Calculations on cubic Cu₃MgFe₄O₁₂ in Im3̄ with r2SCAN+U yield a Cu atomic magnetic moment μ(Cu) of 0.09 μB.
Calculations on monoclinic Ca₂MnAl₂Si₃O₁₃ in P2₁/m with r2SCAN+U yield a Mn atomic magnetic moment μ(Mn) of 2.59 μB.
With r2SCAN, we obtain for AgCuF6 in P312 an Ag atomic magnetic moment μ(Ag) of 0.83 μB, a Cu atomic magnetic moment μ(Cu) of -1.05 μB and a F atomic magnetic moment μ(F) of 0.03 μB.
With r2SCAN, we obtain for Ba2CmRuO6 in Fm-3m a Cm magnetic moment of 6.15 μB, a Ru atomic magnetic moment μ(Ru) of -1.51 μB and an O atomic magnetic moment μ(O) of -0.10 μB.
With r2SCAN, we obtain for tetragonal Cu₄CrTe₄ in I4̄2m a Cr atomic magnetic moment μ(Cr) of 3.35 μB and a Te atomic magnetic moment μ(Te) of -0.10 μB.
Calculations on CuCr2WO8 in Cmmm with r2SCAN+U yield a Cu atomic magnetic moment μ(Cu) of -0.90 μB, a Cr atomic magnetic moment μ(Cr) of 2.00 μB and a W atomic magnetic moment μ(W) of 0.08 μB.
Calculations on orthorhombic YMnC₂ in Cmcm with r2SCAN yield an Y atomic magnetic moment μ(Y) of -0.06 μB, a Mn atomic magnetic moment μ(Mn) of 1.95 μB and a C atomic magnetic moment μ(C) of -0.04 μB.
With r2SCAN, we obtain for Ti2Mn3Si in P63/mmc a Ti atomic magnetic moment μ(Ti) of -0.55 μB.